Calculated properties

1. tetragonal Ru2Al3 in I4/mmm, V_Al–C complex, the lowest of the inequivalent Al sites, C next to 4 Ru and 1 Al, including the vacancy's formation, C taken from diamond, removed Al referred to the pure element: r2SCAN+rVV10 on rescaled r2SCAN geometries (remark: not checked against measurements) solution energy (without zero-point energy) 2.79 eV
2. gaseous Ru(dmae), name: (2-dimethylaminoethoxo)ruthenium: G0W0@ωB97X-D3(BJ)//ωB97X-D3(BJ) (remark: not checked against measurements; a ground state's spin is unsure) binding energy of occupied level 13 (counted from the highest, with levels of like energy grouped) 13.6 eV, binding energy of occupied level 14 (counted from the highest, with levels of like energy grouped) 14.5 eV, binding energy of occupied level 15 (counted from the highest, with levels of like energy grouped) 15.1 eV, binding energy of occupied level 16 (counted from the highest, with levels of like energy grouped) 16.1 eV, binding energy of occupied level 17 (counted from the highest, with levels of like energy grouped) 16.8 eV, binding energy of occupied level 18 (counted from the highest, with levels of like energy grouped) 19.2 eV
3. polar orthorhombic (Pca21) Hf0.5Zr0.5O2 with Ca on 6.25% of the cation sites and compensating vacancies on 3.12% of the O sites, (111) film at +2% biaxial strain, one quasi-random Hf15Zr15Ca2O62 cell, uniform polarization reversal through the tetragonal structure: HSE06 on r2SCAN+rVV10 geometries (remark: not checked against measurements; the tetragonal structure is distorted; the reversed state isn't stable) barrier to reach the tetragonal phase 6.0 meV per formula unit
4. gaseous MoH6, name: molybdenum hexahydride: binary-encounter-Bethe (BEB) theory on G0W0 levels//ωB97X-D3(BJ) (remark: not checked against measurements) electron-impact ionization rate coefficient (Maxwellian electrons, kT = 2 eV) 2.6e-16 m³/s, electron-impact ionization rate coefficient (Maxwellian electrons, kT = 3 eV) 2.3e-15 m³/s, electron-impact ionization rate coefficient (Maxwellian electrons, kT = 5 eV) 1.5e-14 m³/s, electron-impact ionization rate coefficient (Maxwellian electrons, kT = 10 eV) 7.2e-14 m³/s